DFT results

| crystal | symmetry | method | remark | result |
|---|---|---|---|---|
| AgCrTe2 | Cm | DFT-r2SCAN | not the ground state | density 6.572 g/cm³; mean distance to the nearest neighbour 2.732 Å; lattice constant a 7.010 Å; lattice constant b 4.081 Å; lattice constant c 7.704 Å; β of the conventional cell 107.9 ° |
| PbBe3S3Se | Pmm2 | DFT-r2SCAN | - | density 4.467 g/cm³; mean distance to the nearest neighbour 2.241 Å; lattice constant a 3.641 Å; lattice constant b 3.643 Å; lattice constant c 11.47 Å; mean distance from the Pb site to its 4 nearest neighbours 2.817 Å |
| triclinic C15H10Te2 | P-1, no. 2 | r2SCAN+D3(BJ) | - | density 2.341 g/cm³; mean distance to the nearest neighbour 1.237 Å; lattice constant a 4.305 Å; lattice constant b 9.778 Å; lattice constant c 15.14 Å; mean distance from the Te site to its first shell of neighbours 1.854 Å |
| monoclinic SnPb5S3Te3 | Cm, no. 8 | DFT-PBEsol | - | density 7.731 g/cm³; mean distance to the nearest neighbour 2.940 Å; lattice constant a 22.57 Å; lattice constant b 4.352 Å; lattice constant c 7.548 Å; β of the conventional cell 108.8 ° |
| trigonal Y3TiAl2O9 | P-3m1, no. 164 | DFT-r2SCAN | - | density 5.392 g/cm³; mean distance to the nearest neighbour 1.997 Å; lattice constant a 5.274 Å; lattice constant c 6.552 Å; mean distance from the Y site to its 12 nearest neighbours 2.650 Å |
| In3GaBSb5 | R3m | DFT-r2SCAN | - | density 5.620 g/cm³; mean distance to the nearest neighbour 2.633 Å; lattice constant a 4.405 Å; lattice constant c 54.53 Å; mean distance from the Sb site to its first shell of neighbours 2.716 Å |
| cubic Rb2MgCaF6 | Fm-3m, no. 225 | DFT-PBEsol | - | density 3.819 g/cm³; mean distance to the nearest neighbour 2.227 Å; lattice constant a 8.470 Å; mean distance from the Ca site to its 6 nearest neighbours 2.228 Å |
| cubic Mo2PtNiSi2 | F-43m, no. 216 | DFT-r2SCAN | - | density 8.828 g/cm³; mean distance to the nearest neighbour 2.398 Å; lattice constant a 11.47 Å; mean distance from the Pt site to its 8 nearest neighbours 2.567 Å |